At the transition-state theory on rev-vdW-DF2//r2SCAN+rVV10 level, the etch step (*O)3SiF + HCl(g) + H2O(g) → (*O)2SiClF + *OH + H2O(g) (HCl breaking the Si-O back bond, with H2O as the proton's relay) on amorphous SiO2 with 4.1 OH per nm² (at the Si that starts bonded to F at 1.58, O at 1.60, O at 1.61 and O at 1.63 Å, whose 1.63 Å bond breaks, 1.45 nm² cell) (remark: r2SCAN+rVV10 missed its lab check on barriers; a lower path may exist; one patch of a glass that a learned potential made; one site of one small amorphous model; the reference surface relaxed to a lower form; the surface is metastable, as it has a lower form) shows a log10 of the rate constant in s⁻¹ for reaction from the adsorbed state at 25 °C of -6.0, a log10 of the rate constant in s⁻¹ for reaction from the adsorbed state at 250 °C of 2.1 and a log10 of the rate constant in s⁻¹ for reaction from the adsorbed state at 600 °C of 6.4.